Calculated properties

We ran r²SCAN on a (001)-oriented surface of ReCr2O6 in P42/mnm, #136 (9.0 Å thick film) and found that its maximum site-projected spin moment is 2.558 μ_B.